DFT results

RPBE on rescaled r²SCAN geometries predicts that a free-standing 3.11 nm thick (111) film of Ir (Fm-3m) (14 atomic layers, with 7.8 F atoms/nm² adsorbed in an ordered layer on the top face) (remark: this method missed its lab check on elements' work functions) has an average work function of the top and bottom surfaces of 6.30 eV.

RPBE on rescaled r²SCAN geometries gives a freestanding 5.08 nm (110) film of IrAl (Pm3̄m, no. 221) (number of atomic layers N = 24) (remark: this method missed its lab check on elements' work functions) a WF of 4.91 eV.

rev-vdW-DF2//r²SCAN+rVV10 predicts that Ag(111) + 27.8 F/nm² (adsorbed on the bare surface) (0.86 nm² supercell) (remark: a rebuilt layer, which a real surface needn't reach; r2SCAN+rVV10 missed its lab check on level shifts) has a work function (WF) of 5.95 eV and a change in work function from the unmodified surface of 1.21 eV.

RPBE on rescaled r²SCAN geometries gives a freestanding 3.08 nm (111) film of rhodium metal (Fm3̄m, no. 225) (14 atomic planes, ordered array of 8 H adatoms per nm² on the upper surface) (remark: this method missed its lab check on elements' work functions) an average work function of the top and bottom surfaces of 5.02 eV.

r²SCAN+rVV10 gives one Sr atom on a free-standing graphene membrane with a F-terminated nanopore made by removing one six-membered ring, with 6 rim atoms bearing one F each (adsorption site, 72-atom periodic sheet) a work function of the atom-bearing side of 2.38 eV.

RPBE//r²SCAN+rVV10 predicts that Pd(100) + 9.9 Cl/nm² (adsorbed on the bare surface) (1.21 nm² supercell) (remark: its electronic state is in doubt; r2SCAN+rVV10 missed its lab check on level shifts; r2SCAN+rVV10's magnetism here may be an artefact) has a work function (WF) of 5.91 eV and a change in work function from the unmodified surface of 1.00 eV.

PBEsol on rescaled r²SCAN geometries gives a free-standing 0.94 nm diameter [001] nanowire of Al3Hf (I4/mmm) (D022 structure, 36 atoms per repeat, as Al27Hf9) (remark: this method missed its lab check on elements' work functions; partly reconstructed from the ideal cut; a lower structure may have been missed) a WF of 4.10 eV.

DFT-r2SCAN predicts that a freestanding 2.84 nm (101̄0) film of Ni₂Al₃ (P3̄m1, no. 164) (25 atomic layers, symmetric Al termination) (remark: this method missed its lab check on elements' work functions) has a WF of 3.99 eV.

RPBE//r²SCAN+rVV10 predicts that H-adsorbed NbN(100) (θ = 20.6 H/nm², initially adsorbate-free surface) (0.78 nm² supercell) (remark: a rebuilt layer, which a real surface needn't reach) has a work function (WF) of 2.26 eV and a change in work function from the unmodified surface of -0.74 eV.

rev-vdW-DF2 gives an adlayer of Cp on Si/Ti-terminated C54-TiSi2(131) (axes a < b < c) (1.84 nm² cell) (remark: a forced packing, past saturation) a work function of the adsorbate-covered surface at 5.4 per nm² of 4.00 eV and a q_Bader per adsorbate (average, 5.4 nm⁻²) of -0.70 e.

DFT-r2SCAN gives an isolated [110] wire in vacuum, 0.95 nm in diameter, of Al₂Sc (Fd3̄m, no. 227) (Al₁₄Sc₇ per period, 21 atoms in total) (remark: this method missed its lab check on elements' work functions; magnetic here, unlike the bulk, perhaps spuriously) a WF of 3.90 eV.

r²SCAN+rVV10 gives 16.4 O atoms nm⁻² on initially bare CoSi₂(111) ending in a Si-Co-Si trilayer (1.10 nm² supercell) (remark: a rebuilt layer, which a real surface needn't reach; the slab may be too thin) a work function (WF) of 5.40 eV and a change in work function from the unmodified surface of 0.07 eV.

PBEsol on rescaled r²SCAN geometries predicts that an isolated [010] wire in vacuum, 0.93 nm in diameter, of Ru₂Si (Pnma, no. 62) (Ru₁₄Si₇ per period, 21 atoms in total) (remark: this method missed its lab check on elements' work functions) has a WF of 4.55 eV.

rev-vdW-DF2 predicts that an adlayer of iPr-amd on Al-terminated NiAl(100) (1.49 nm² cell, iPr-amd: N,N'-diisopropylacetamidinate) has a work function of the adsorbate-covered surface at 0.7 per nm² of 3.36 eV, a q_Bader per adsorbate (average, 0.7 nm⁻²) of -1.09 e, a work function of the adsorbate-covered surface at 1.3 per nm² of 2.81 eV, a q_Bader per adsorbate (average, 1.3 nm⁻²) of -1.12 e, a work function of the adsorbate-covered surface at 2.0 per nm² of 2.46 eV and a q_Bader per adsorbate (average, 2.0 nm⁻²) of -1.12 e.